Calculated properties

[HSE06 hybrid DFT] ZrGeO4 (zirconium germanate) (I4_1/a, tetragonal), point defect Sn_Ge, sublattice concentration 1/4: lattice constant a = 4.924 Å, lattice constant c = 10.56 Å, mean distance from the doped site to its 4 nearest neighbours = 1.943 Å, change in volume per atom = 2.651 %
[r2SCAN meta-GGA] Pt2CuAl (P4/mmm, tetragonal), point defect Mn_Al, sublattice concentration 1/8: lattice constant a = 3.970 Å, lattice constant c = 3.501 Å, mean distance from the doped site to its 12 nearest neighbours = 2.716 Å, change in volume per atom = 0.334 %
[r2SCAN meta-GGA] NiAs-type PtSn (P6_3/mmc, hexagonal), point defect Zr_Sn, sublattice concentration 1/16: lattice constant a = 4.144 Å, lattice constant c = 5.471 Å, mean distance from the doped site to its 6 nearest neighbours = 2.761 Å, change in volume per atom = 0.240 %
[r2SCAN meta-GGA] L12 NbRh3, point defect Al_Rh, Al doping level: 4.17%: lattice constant a = 3.869 Å, mean distance from the doped site to its 12 nearest neighbours = 2.745 Å, change in volume per atom = 0.248 %
[r2SCAN meta-GGA] TaRu3Si2 (P4/mmm, tetragonal): lattice constant a = 2.918 Å, lattice constant c = 9.460 Å
[r2SCAN meta-GGA] V12Pt3As (Pmmm, orthorhombic): lattice constant a = 4.767 Å, lattice constant b = 4.775 Å, lattice constant c = 9.529 Å
[r2SCAN+D3(BJ)] AsTe2 (P21): lattice constant a = 4.489 Å, lattice constant b = 11.28 Å, lattice constant c = 7.580 Å
[DFT (PBEsol)] MgCo4Ga3 (R-3m, rhombohedral): lattice constant a = 4.047 Å, lattice constant c = 19.83 Å, density = 8.309 g/cm³, mean distance to the nearest neighbour = 2.437 Å, shortest distance between two atoms = 2.402 Å
[HSE06 hybrid DFT] ScAl2B3N6 (Cm, monoclinic), point defect Sn_Al (site 2 of 2), sublattice concentration 1/6: lattice constant a = 11.15 Å, lattice constant b = 2.874 Å, lattice constant c = 6.726 Å, mean distance from the doped site to its 4 nearest neighbours = 2.027 Å, change in volume per atom = 2.638 %
[r2SCAN meta-GGA] TaNbIn (I4mm): lattice constant a = 3.495 Å, lattice constant c = 9.449 Å
[r2SCAN meta-GGA] Sc2HfIr2 (P-3m1): lattice constant a = 4.475 Å, lattice constant c = 5.680 Å, density = 11.01 g/cm³, mean distance to the nearest neighbour = 2.759 Å, shortest distance between two atoms = 2.738 Å
[r2SCAN meta-GGA] Mg5La4Y (P4/mmm, tetragonal): lattice constant a = 3.940 Å, lattice constant c = 19.81 Å, density = 4.136 g/cm³, mean distance to the nearest neighbour = 3.399 Å, shortest distance between two atoms = 3.316 Å
[r2SCAN meta-GGA] CaPd2NiGa4 (R-3m), Cu substituting for Pd, 1 in 8: lattice constant a = 4.182 Å, lattice constant c = 26.77 Å, mean distance from the doped site to its 7 nearest neighbours = 2.534 Å, change in volume per atom = -0.655 %
[r2SCAN meta-GGA] Sc4Zn (I4/mmm), Cd substituting for Zn, 1 in 5: lattice constant a = 3.288 Å, lattice constant c = 21.15 Å, mean distance from the doped site to its 8 nearest neighbours = 2.970 Å, change in volume per atom = 1.157 %
[DFT (PBEsol)] Mg5PdZn2 (Fmmm, orthorhombic), point defect Ag_Pd, sublattice concentration 1/8: lattice constant a = 9.813 Å, lattice constant b = 9.893 Å, lattice constant c = 12.22 Å, mean distance from the doped site to its 10 nearest neighbours = 2.965 Å, change in volume per atom = 0.607 %
[DFT (PBEsol)] Cr2InTe4 (I41/amd), Ni substituting for Cr, 1 in 8 (remark: doubtful): lattice constant a = 8.174 Å, lattice constant c = 11.60 Å, mean distance from the doped site to its 6 nearest neighbours = 2.632 Å, change in volume per atom = -1.446 %